Simulation summary

CdMg₂PAs (P3m1, #156), -1.2% (0001) biaxial strain by DFT (PBE) => cell volume per atom 20.9 Å3/atom